{"compound": "rhombohedral ZrOHI", "space_group": "R3̄m", "system": "on the lattice of ThOHI", "method": "MACE-MPA-0+D3(BJ) (machine-learned potential)", "minimum optical phonon frequency ω_min at the Γ point (imaginary modes negative) [1/cm]": -214.6}
{"compound": "hexagonal HfO", "space_group": "P6̄2m", "method": "HSE06", "cell volume per atom [Å^3/atom]": 12.4}
{"compound": "orthorhombic GeSnO₄", "space_group": "Cmmm", "method": "HSE06", "calculated Eg^dir [eV]": 2.928}
{"compound": "YSc2In2N5", "space_group": "Cm", "system": "+3% biaxial strain in the (001) plane", "method": "r²SCAN", "unit cell dimension a [Å]": 11.20, "b lattice parameter [Å]": 3.390, "c [Å]": 8.001, "mass per unit volume [g cm⁻³]": 6.095, "nearest-neighbor distance averaged over all atoms [Å]": 2.250, "shortest Sc–X distance (X in the first shell) [Å]": 2.188}
{"compound": "triclinic CaSrSb₄", "space_group": "P1̄", "system": "+0.5% biaxial strain in the (001) plane", "method": "PBEsol", "remark": "doubtful", "DOS near EF (about ±0.4 eV) [states/eV per atom]": 0.311}
{"compound": "tetragonal AlRhCuNb", "space_group": "P4mm", "method": "r²SCAN", "DOS near EF (about ±0.2 eV) [states/eV per atom]": 0.592, "avg. Fermi velocity vF [10⁵ m/s]": 4.143, "orientationally averaged unscreened plasma frequency [eV]": 4.973, "intraband plasma frequency ωp (E ∥ ab) [eV]": 5.402, "Drude plasma frequency for light polarized along c [eV]": 3.978, "bulk resistivity × MFP, directional mean [10⁻¹⁶ Ω m²]": 10.32}
{"compound": "tetragonal AlGa₂ZnBa", "space_group": "I4̄m2", "system": "-2% uniaxial strain along [001]", "method": "PET-MAD-S 1.6 (machine-learned potential)", "minimum optical phonon frequency ω_min at the Γ point (imaginary modes negative) [1/cm]": 61.17}
{"compound": "tetragonal CdAg₂SiSe₄", "space_group": "I4̄2m", "system": "-0.5% uniaxial strain along [001]", "method": "SevenNet-l3i5+D3(BJ) (machine-learned potential)", "minimum optical phonon frequency ω_min at the Γ point (imaginary modes negative) [1/cm]": 19.43}
{"compound": "monoclinic Ru₆AlNb₂Ti₃", "space_group": "C2/m", "method": "GAM", "calculated VBM–CBM gap [eV]": 0.00}
{"compound": "monoclinic BaAuNaSe₂", "space_group": "P2/c", "system": "on the lattice of NaAuPbSe2", "method": "DSH+SOC", "calculated Eg^dir [eV]": 3.720}
{"compound": "BaMgPdCd", "space_group": "R3m", "method": "HSE06", "incompressibility [GPa]": 34}
{"compound": "tetragonal Zn₂CdMgO₄", "space_group": "I4̄2m", "method": "vdW-DF3-opt2", "cell volume per atom [Å^3/atom]": 13.0}
{"compound": "W4TeSe7", "space_group": "Cm", "method": "optB88-vdW", "directional harmonic mean hole mass ⟨1/mh*⟩⁻¹ [m0]": 0.929}
{"compound": "monoclinic WMoOF₈", "space_group": "Cm", "method": "LDA", "remark": "doubtful: it includes the strain energy of another functional's geometry", "formation enthalpy [eV atom⁻¹]": -2.68}
{"compound": "orthorhombic Ga₂Ru", "space_group": "Fddd", "method": "rev-vdW-DF2", "cell volume per atom [Å^3/atom]": 14.4}
{"compound": "rhombohedral PbIn₂MgCl₆", "space_group": "R3", "method": "PBEsol", "remark": "without LO-TO splitting", "top zone-centre optical mode [1/cm]": 259}
{"compound": "rhombohedral Zn₂CdMgS₄", "space_group": "R3m", "method": "r2SCAN+D3(BJ)", "cell volume per atom [Å^3/atom]": 21.4}
{"compound": "trigonal CuNiRh", "space_group": "P3m1", "method": "PBEsol", "polycrystalline longitudinal sound velocity [km/s]": 5.831, "polycrystalline shear wave velocity [km/s]": 3.105, "elastic-constant Debye temperature TD [K]": 451.4}
{"compound": "Ge7Sb", "space_group": "R3m", "method": "HSE06", "cell volume per atom [Å^3/atom]": 20.4}
{"compound": "trigonal ZnIr₃Sc₂", "space_group": "P3̄m1", "method": "PBEsol", "elastic stiffness constant C33 [GPa]": 324.8, "elastic stiffness constant C44 [GPa]": 68.10, "orientationally averaged unscreened plasma frequency [eV]": 5.798, "intraband plasma frequency ωp (E ∥ ab) [eV]": 5.759, "Drude plasma frequency for light polarized along c [eV]": 5.875, "bulk resistivity × MFP, directional mean [10⁻¹⁶ Ω m²]": 12.11}
{"compound": "hexagonal ZnRbAs", "space_group": "P6₃/mmc", "method": "HSE06", "calculated VBM–CBM gap [eV]": 0.97}
{"compound": "Ni2MnCu", "space_group": "C2/c", "method": "MVS", "remark": "not the ground state", "net magnetic moment μ [Bohr magnetons per atom]": 1.27}
{"compound": "PbBiO2Cl", "space_group": "Cmcm", "method": "r²SCAN", "formation enthalpy [eV atom⁻¹]": -1.44}
{"compound": "orthorhombic Mg₂Cd₃STe₄", "space_group": "Imm2", "method": "PBEsol", "cell volume per atom [Å^3/atom]": 31.7}
{"compound": "trigonal NaCsSeF₆", "space_group": "P312", "method": "PBEsol", "formation enthalpy [eV atom⁻¹]": -2.27}
{"compound": "orthorhombic Si₇C", "space_group": "Pmm2", "system": "-0.8% uniaxial strain along [100]", "method": "HSE03", "ΔE vs. the undeformed cell [meV/atom]": 0.677, "σ_uniaxial (tensile > 0) [GPa]": -1.548}
{"compound": "tetragonal In₃Pd₂Au", "space_group": "P4/mmm", "method": "HSE06", "DOS near EF (about ±0.2 eV) [states/eV per atom]": 0.234}
{"compound": "Rb2PtO2", "space_group": "Immm", "method": "HSE06", "calculated Eg^dir [eV]": 3.358}
{"compound": "monoclinic Ni₆Zr₂HfSc₃", "space_group": "C2/m", "system": "+1% biaxial strain in the (001) plane", "method": "HSE06", "DOS near EF (about ±0.4 eV) [states/eV per atom]": 0.543, "ΔE vs. the undeformed cell [meV/atom]": 1.500, "mean in-plane stress (negative in compression) [GPa]": 1.436}
{"compound": "tetragonal GaHf₂Ti", "space_group": "P4/mmm", "method": "r²SCAN", "DOS near EF (about ±0.2 eV) [states/eV per atom]": 0.836, "orientationally averaged unscreened plasma frequency [eV]": 3.696, "intraband plasma frequency ωp (E ∥ ab) [eV]": 3.698, "Drude plasma frequency for light polarized along c [eV]": 3.692, "bulk resistivity × MFP, directional mean [10⁻¹⁶ Ω m²]": 13.01, "in-plane ρλ product [10⁻¹⁶ Ω m²]": 13.05}
{"compound": "tetragonal LiPt₄Cd₃", "space_group": "I4/mmm", "method": "HSE06", "cell volume per atom [Å^3/atom]": 16.3}
{"compound": "CsK2Cl3", "space_group": "P-3m1", "system": "on the lattice of CsK2Br3", "method": "HSE06", "minimum optical phonon frequency ω_min at the Γ point (imaginary modes negative) [1/cm]": 35.73}